DFT results

InGaZnO4 (amorphous, quench rate = 270 K/ps), O atom (bonded to 1 In, 2 Ga and 1 Zn; 2.40 Å from the defect) at an O vacancy (charge +2; the missing O was bonded to 1 Ga and 2 Zn; nearest metals Ga at 2.0 Å, Ga at 3.0 Å, Zn at 3.0 Å, Zn at 3.0 Å and Ga at 3.1 Å); HSE06 on r2SCAN geometries (remark: such values missed their lab check; a learned potential made the glass; includes a lasting rearrangement of the glass); nuclear quadrupole coupling constant C_Q of ¹⁷O -4.14 MHz
polar orthorhombic (Pca21) Hf0.5Zr0.5O2 with Ca on 6.25% of the cation sites and W on 6.25% of the cation sites, stress-free, one quasi-random Hf14Zr14Ca2W2O64 cell, uniform polarization reversal with the polar and spacer layers swapping roles; LDA (remark: not checked against measurements); switching barrier E_b 38.9 meV per formula unit; energy of the polarization-reversed state with respect to the starting state, for a fixed dopant arrangement -3.8 meV per formula unit; c-axis spontaneous polarization, half the polarization change on switching 56.2 μC/cm2
β-trisilicon tetranitride, substitutional gold on the silicon site, charge -2, spin 1/2, about C1 symmetry, nucleus: Si with 4 N at 1.66 to 1.75 Å, 3.17 Å from the atom with the most spin; r2SCAN on HSE06 geometries; atomic spin population (Voronoi partitioning) 0.003 electrons
gaseous bis(cyclopentadienyl)magnesium (MgCp2), Mg atom (bonded to 10 C), gas phase, single molecule; r2SCAN on r2SCAN+rVV10 geometries; Bader atomic charge q(Mg) in the electronic ground state 1.65 e; Bader charge on core-ionised Mg, counting the hole's positive charge 2.09 e
amorphous In2O3, In atom (bonded to 5 O; 2.82 Å from the defect) at interstitial H (charge -1; as H on metal; nearest metals In at 2.0 Å, In at 2.0 Å, In at 2.6 Å, In at 2.8 Å and In at 3.4 Å); HSE06 on r2SCAN geometries (remark: such values missed their lab check, which had only other elements; a learned potential made the glass; usually not the lowest form at this charge); ¹¹⁵In quadrupolar coupling constant C_Q -309 MHz
beryllium(11-20) slab in P63/mmc, Be atom 2.13 Å beneath the outermost atom of a slab with a stepped cut, thickness 15.8 Å, in-plane cell 3.57 Å × 7.84 Å; r2SCAN; closest Be–Be separation 2.132 Å
S-adsorbed Al(111) (θ = 10.9 S/nm², initially adsorbate-free surface), simulation cell with a 0.83 nm² cross-section parallel to the surface; r2SCAN+rVV10 (remark: a rebuilt layer, which a real surface needn't reach); average Bader charge on added S atoms coordinated to 3 Al -1.59 e; average S-Al distance for added S with 3 bonded Al neighbors 2.348 Å
TiO2:Zn,Ta (rutile, 2 Zn_Ti + 4 Ta_Ti in 12 f.u.), lowest arrangement found, stress-free, space group Cmm2, the ideal rutile cell's axes a ≤ b; LDA (remark: not checked against measurements; undoped rutile TiO2 comes out much too soft; includes local shifts around the defects); average Ti polar off-centering along a 0.000 Å; mean polar displacement Δ_Ti along b 0.000 Å; avg. Ti polar shift ∥ c 0.050 Å; formal-charge ionic polarization 4.8 μC/cm2
clean TiN(100), ordered monolayer of the carboxylic acid C5H10O2 (R-COOH → RCOO* + ½ H2, R = butyl), surface density 4.48 molecules per nm², 2 in each cell; BEEF-vdW on rev-vdW-DF2 geometries (remark: not checked against measurements); reaction energy per molecule relative to the uncoated surface and gas-phase molecules (negative = favorable) -2.33 eV; work function of the unfunctionalized surface 3.14 eV
diamond-cubic germanium, tin interstitial defect, in the lowest-lying minimum on its diffusion path; PBEsol (remark: a rival form or path lies close; the same calculation in r2SCAN missed its lab check); lowest diagonal component of the elastic dipole tensor in its principal axes, for charge state +2 and a Fermi level at the valence band edge (positive if it swells the crystal) 14.0 eV; median eigenvalue of P_ij for q = +2 and E_F = E_v (positive = lattice expansion) 15.0 eV; most positive principal value of the elastic dipole tensor for charge state +2, Fermi level pinned at the VBM (positive for an expansive defect) 15.2 eV
O on N's site in a stack of amorphous ZrO2 between TiN(001) electrodes, in the electrode's outer plane at interface 1, at a site bonded to 5 Ti, 8.6×10¹³ per cm²; r2SCAN (remark: one site in one model; the oxide holds a little charge at the Fermi level; only its sign was checked against measurements); change in electron barrier height, ΔΦ_B,n (positive = higher EWF) -0.04 eV
alpha-quartz germanium(IV) oxide in P3121, sodium interstitial defect; r2SCAN; QTAIM charge of the Na atom with the defect in the +1 charge state 0.87 e